Calculated properties

## Ge–Sb–Te–Se glass (43 at.% Ge, 23 at.% Sb, 16 at.% Te and 18 at.% Se)
r²SCAN with HSE06's shift results
remark: a learned potential made the glass
refractive index (1550 nm): 4.673

## amorphous Ge48Te52
r²SCAN with HSE06's shift results
remark: a learned potential made the glass
refractive index (1550 nm): 4.724

## Si–Te glass (46 at.% Si and 54 at.% Te)
r²SCAN with HSE06's shift results
remark: a learned potential made the glass
refractive index (1550 nm): 3.135

## amorphous Ge45Se55
r²SCAN with HSE06's shift results
remark: a learned potential made the glass
refractive index (1550 nm): 3.099